First-principles data

## RbAsSe2 [P-1]
r²SCAN results
r2SCAN electronic dielectric constant: 5.67

## PdSbTe [P213]
GGA-PBEsol results
ΔE_f: -0.40 eV per atom

## Sr2NF [R-3m]
r²SCAN results
V/N: 18.8 Å^3/atom

## TaMg2N3 [Imm2]
r²SCAN results
V/N: 10.4 Å^3/atom

## FrHBr2 [C2/m]
DD-r2SCANH with spin-orbit coupling results
DD-r2SCANH minimum direct gap minus fundamental gap: 0.00 eV

## ZnPO3I [P21]
HSE results
calculated band gap E_g: 4.49 eV

## ZrGe3 [Cmcm]
r2SCAN+rVV10 results
V/N: 18.2 Å^3/atom

## AgBaPS4 [I-4]
HSE results
calculated band gap E_g: 2.32 eV